Formula	Space group	Functional	Result
TbMgRhIn3	Pmma, No. 51	r²SCAN+rVV10	elongation of the equilibrium shape 1.04; flatness of the equilibrium shape 1.02; share of the equilibrium shape on its main form of face 43 %; mean surface energy of the equilibrium shape 1.28 J/m²; formation energy of a 5 nm particle -0.385 eV per atom; sphericity of the equilibrium shape 0.95
UReB4	Pbam, No. 55	r²SCAN	elongation of the equilibrium shape 1.01; flatness of the equilibrium shape 1.02; share of the equilibrium shape on its main form of face 36 %; mean surface energy of the equilibrium shape 2.62 J/m²; formation energy of a 5 nm particle -0.363 eV per atom; sphericity of the equilibrium shape 0.95
Ba9Sc2Hf6O23F2	I4/mmm	r²SCAN	elongation of the equilibrium shape 1; flatness of the equilibrium shape 1.45; mean surface energy of the equilibrium shape 0.96 J/m²; formation energy of a 5 nm particle -3.502 eV per atom
Ta5Se2	I4/mmm, No. 139	optB86b-vdW	elongation of the equilibrium shape 1; flatness of the equilibrium shape 6.29; share of the equilibrium shape on its main form of face 76 %; mean surface energy of the equilibrium shape 0.64 J/m²; formation energy of a 5 nm particle -0.234 eV per atom; sphericity of the equilibrium shape 0.56
Ba3NiO5	I4/mcm, No. 140	r²SCAN	elongation of the equilibrium shape 1.24; flatness of the equilibrium shape 1; share of the equilibrium shape on its main form of face 63 %; mean surface energy of the equilibrium shape 0.66 J/m²; formation energy of a 5 nm particle -2.149 eV per atom; sphericity of the equilibrium shape 0.92
Li4Sn	R-3m, No. 166	r²SCAN+rVV10	elongation of the equilibrium shape 1.11; flatness of the equilibrium shape 1; share of the equilibrium shape on its main form of face 44 %; mean surface energy of the equilibrium shape 0.57 J/m²; formation energy of a 5 nm particle -0.300 eV per atom; sphericity of the equilibrium shape 0.92